Formula; Space group; Case; Theory; Remark; Result
threefold-coordinated Ga atom with one dangling bond and three N neighbours, near the interface between SiO2 and GaN(1-100); -; 0.7 Å into the GaN from interface 1, total charge 0, reaction: Ga• + H2 → Ga-H + H; LC-ωPBE; "one path at one site in one model; a doubtful saddle; no saddle lies above both ends; not checked against measurements"; forward barrier height 0.81 eV
reaction SiF2⁺(g) → SiF(g) + F⁺(g); -; -; ωB97M-V//ωB97X-D3(BJ); not checked against measurements; E_diss at 0 K 13.31 eV
Ta at the Σ7(321)[-111] symmetric tilt GB in bcc Mo; -; substituting for Mo, 5.38 solute atoms per nm²; LAK + Landauer transport; "the same calculation in r2SCAN missed its lab check on pure metals' clean boundaries; the solute changed the boundary's structure; may not be converged"; "additional specific resistance due to the solute 0.135 fΩ m²; resistance–area product (RA) 0.937 fΩ m²; electron reflection coefficient R (mean) 51.8 %; Landauer–Büttiker conductance per unit area 0.5529 ×10¹⁵ S/m²"
SiN:H (Si-rich, amorphous, H content 13 at.%, model Si52N56H16); -; reaction Si-H + H2O → Si-OH + H2 of one molecule with one Si-H bond, at one 1.49 Å bond picked for a low transition state and for a low product, with the attacked Si bonded to 2 H and 2 N, and the leaving H to 1 Si; r2SCAN+rVV10; "not checked against measurements; the glass is a bond-switching model"; ΔE(free molecule + empty glass → pre-reaction complex) -0.52 eV
gas-phase dissociative electron attachment e⁻ + SiEtF → SiF⁻ + C2H5; -; -; r2SCAN-D4//ωB97X-D3(BJ); not checked against measurements; reaction threshold energy from thermochemistry at 0 K 1.74 eV
(Ga, Ta) co-doped anatase TiO2 (2 Ga_Ti + 2 Ta_Ti in 8 f.u.); -; lowest arrangement found, stress-free, space group C2/m, the ideal anatase cell's axes a ≤ b; LDA; the same calculation in PBEsol on the r2SCAN+rVV10 structure missed its lab check; "high-frequency dielectric constant along a 5.73; b-axis optical permittivity 5.56; c-axis electronic dielectric constant 5.27"
rutile O2Sn; -; tin-site niobium (NbSn), charge +1, no free-carrier scattering, 1e20 defects/cm³, 300 K, relaxation-time approximation; r2SCAN + T-matrix and Boltzmann transport; "this method missed its lab check on dopants that give free carriers; the defect's scattering is probably a little low; the change in the bonds probably reaches beyond the atoms calculated"; "frequency at which the cumulative κL reaches 50% of its total 2.9 THz; phonon MFP at 50% thermal conductivity accumulation 78 nm"
Pbca-HfO2 (antipolar orthorhombic polymorph); -; clamped to the polar phase's (101) plane at -3% biaxial strain, in its own lowest orientation; LDA; not checked against measurements; ΔE relative to the polar Pca2_1 film -33.3 meV per formula unit
polar orthorhombic HfO2 (space group 29) with cation-site Ba at 9.38% and compensating O vacancies on 4.69% of the O sublattice; -; stress-free, one quasi-random Hf29Ba3O61 cell, uniform polarization reversal through the tetragonal structure; r2SCAN+rVV10; "a more distorted form of the stress-free polar phase is lower; the tetragonal structure is no minimum here, so the path may pass by others"; "volume per cation at the transition state 34.52 Å3; theoretical VBM–CBM gap (at the transition state) 3.76 eV"
the reaction CH3CHCHC* → CH2CHCHC* + H* on Ru(10-11); -; -; r2SCAN+rVV10//rev-vdW-DF2; the same calculation in rev-vdW-DF2 missed its lab check; forward barrier Ea,fwd, referenced to the adsorbed reactant 0.28 eV
a-SiO2 (4.1 OH/nm²); -; "Ga atom (in a molecule with no bond to the surface; bonded to 3 C) of intact adsorbed GaEt3, coverage 0.69 per nm²"; r2SCAN on r2SCAN+rVV10 geometries; "one small patch, and a learned potential made the glass; the surface is metastable, as it has a lower form"; "net Bader charge of the gallium atom in the ground state 1.27 e; Ga Bader charge (core-hole state, incl. hole charge) 1.52 e; number of electrons gained by the adsorbate on core-hole formation from Bader analysis, which overestimates the charge transfer 0.09"
gas-phase reaction YCp2I → YCp2 + I; -; -; ωB97M(2)//PBE0-D3(BJ); not checked against measurements; enthalpy of bond dissociation at 298 K 401.1 kJ mol⁻¹
polar orthorhombic (Pca21) ZrO2 with In on 6.25% of the cation sites and compensating vacancies on 1.56% of the O sites; -; (111) film at -2% biaxial strain, one quasi-random Zr30In2O63 cell; r2SCAN; not checked against measurements; "orientationally averaged static dielectric constant, clamped cell 24.6; through-thickness static dielectric constant at fixed strain 25.8; mean optical dielectric constant 4.98; static k value along the long a-axis at fixed strain 20.4; static dielectric tensor component ε22 at constant strain 25.2; static relative permittivity εr along the polar c-axis at constant strain 28.3"
amorphous In-Ga-Zn oxide (In:Ga:Zn = 1:1:4); -; "In atom (bonded to 6 O; 2.57 Å from the defect) at interstitial H (charge +1; as a hydroxyl; nearest metals Zn at 2.3 Å, Zn at 2.5 Å, Zn at 2.5 Å, In at 2.6 Å and Ga at 2.7 Å)"; r2SCAN; "not checked against measurements; a learned potential made the glass; without the cell's charged background, about 0.2 eV higher per unit of positive charge; with the core hole its sign may differ"; "ΔEB(In 1s, initial state) with respect to the pristine-film In average 0.37 eV; initial-state chemical shift of the In 1s XPS binding energy from the same atom's defect-free value 0.10 eV"
the reaction SiF3CH3* → CH3* + SiF3* on Ni/Si-terminated NiSi(111); -; -; r2SCAN+rVV10//rev-vdW-DF2; the same calculation in rev-vdW-DF2 missed its lab check; "forward barrier Ea,fwd, referenced to the adsorbed reactant 1.52 eV; apparent activation barrier, referenced to the gas-phase reactant 1.17 eV"
gas-phase dissociative ionization e⁻ + SiCl3(OSiMe3) → SiCl3 + OSiMe3⁺ (rearranged) + 2 e⁻; -; -; PBE0-D3(BJ)//ωB97X-D3(BJ); not checked against measurements; reaction threshold energy from thermochemistry at 0 K 11.66 eV
O interstitial in an amorphous ZrO2 stack between TiN(001) electrodes with 5.2 nm⁻² excess O; -; 1.9 Å from the electrode's outer plane at interface 1, 8.6×10¹³ per cm²; LAK; "one site in one model; not checked against measurements"; formation energy with the electron reservoir at the electrode Fermi level and O2 molecules as the atomic reservoir -0.98 eV
aqueous cleavage of the Si-N bond of Si(OH)3-NH2 (a cluster model of silicon nitride) by acetic acid; -; 3 further explicit waters, etchant at 1 mol/L, associative path; LC-ωPBE-D3(BJ)/SMD//B3LYP-D4; "this method missed its lab check; the change with temperature is unreliable; ωB97M-V's Si-N barriers are far below those from measured etch rates"; log10 of the per-bond transition state theory rate in s⁻¹ at 80 °C in 1 M etchant 8.1
bare RuAl(110); -; C atom (bonded to 3 H and Al) of intact adsorbed AlMe2(OiPr), coverage 1.00 per nm²; RPBE ΔSCF on r2SCAN+rVV10 geometries; "not checked against measurements; at best metastable, as a reacted form is lower"; shift in carbon 1s binding energy from that of C bonded to 3 H and Al in vapor-phase dimethylaluminum isopropoxide (DMAI), once the pre-adsorption surface work function is added -1.42 eV
CoAl; Pm-3m; free-standing 1.87 nm thick (111) film, 23 atomic layers, both faces Al-terminated, 300 K, current along [1-21]; r2SCAN on rescaled PBEsol geometries; not checked against measurements; "Sharvin conductance per unit width 10.3 G₀/nm; G_ballistic/A 0.428 ×10¹⁵ S/m²; Sharvin conductance per unit area relative to the bulk value 1.11; electrical conductivity normalized to the bulk value for the same constant relaxation time 0.814"
rutile TiO2 with 2 Ga for Ti and 1 O vacancy in 8 formula units; -; lowest arrangement found, (101) film clamped to the lattice of SnO2, space group P1, the ideal rutile cell's axes; LDA; "not checked against measurements; for one orientation of the dopants; the cell is polar, so this may be a frozen ferroelectric's response; undoped rutile TiO2 comes out much too soft; includes local shifts around the defects"; ionic polarisation using formal charges 21.9 μC/cm²
Nb_W-V_Se defect pair in a free-standing 2H-WSe2 monolayer; -; -; r2SCAN+rVV10; -; charge state with the lowest formation energy at midgap EF -1 e
the aqueous cleavage of the Si-N bond of Si(OH)2F-NHSiH3 (a cluster model of silicon nitride) by F⁻; -; 3 further explicit waters, etchant at 1 mol/L, associative path; ωB97M-V/SMD//B3LYP-D4; this method missed its lab check; "ΔG(separated reactants → reactant complex) at 25 °C 13.5 kJ mol⁻¹; activation free energy from the separated reactants to the first transition state (Si–F bond formation) at 25 °C 20.7 kJ mol⁻¹; G_rel of the 1st intermediate (adduct, T = 25 °C, referenced to separated reactants) -1.3 kJ mol⁻¹; ΔG‡(TS2, H transfer) measured from the separated reactants at 25 °C 58.1 kJ mol⁻¹; Gibbs free energy of the second intermediate (adduct) relative to the separated reactants at 25 °C 49.8 kJ mol⁻¹; Gibbs free energy of the third intermediate (adduct) relative to the separated reactants at 25 °C 29.5 kJ mol⁻¹"
gas-phase electron-impact dissociative ionization e + CuCl(PF3) → CuCl⁺ + PF3 + 2e; -; -; r2SCAN-D4//ωB97X-D3(BJ); not checked against measurements; reaction threshold energy from thermochemistry at 0 K 11.81 eV